Calculated properties

Task: estimate the DFT-r2SCAN result for Y2Pt4Ge3Si (space group P-4m2).
Answer: field gradient Vzz (Si) -2.12 ×10²¹ V/m²

Task: estimate the DFT-HSE06 result for interstitial Cu in amorphous La2Si2O7 (mean over sites) (remark: this method failed its lab check; a learned potential made the glass; only 1 of 6 sites gave a value).
Answer: effective correlation energy U (charge +2) 2.28 eV

Q: What does DFT-r2SCAN give for W2Ir5Pt (space group Amm2)?
A: The field gradient Vzz (Pt) is -3.65 ×10²¹ V/m² and the field gradient's asymmetry (Pt) is 0.40.

Q: What does DFT-r2SCAN give for the 197Au Mössbauer parameters of Sc4IrAu2 (space group R-3m)?
A: The quadrupole splitting (Au) is -0.15 mm/s, the field gradient Vzz (Au) is -1.39 ×10²¹ V/m² and the field gradient's asymmetry (Au) is 0.00.